Simulation summary

[r2SCAN] Cu2NiMnO4 in C2/c: bulk elastic modulus = 167 GPa
[r2SCAN+rVV10] Tl2SrPbSi2Te6 in P-31c: bulk elastic modulus = 28 GPa
[r2SCAN+U] Y3Cu3O8 in P2_1: bulk elastic modulus = 128 GPa
[r2SCAN] Y2MgHfO6 in P21/c: bulk elastic modulus = 162 GPa
[r2SCAN] BaAu in Cmcm: bulk elastic modulus = 33 GPa
[r2SCAN] W7N in Amm2: bulk elastic modulus = 333 GPa
[r2SCAN+U] Li2HfMoO6 in R3: bulk elastic modulus = 117 GPa
[r2SCAN+U] Ba3Y2Cu2PtO10 in C2/m: bulk elastic modulus = 117 GPa
[r2SCAN] NaAgAl3Si in P4/nmm: bulk elastic modulus = 58 GPa
[r2SCAN+rVV10] CaMgSn2S4 in R-3m: bulk elastic modulus = 66 GPa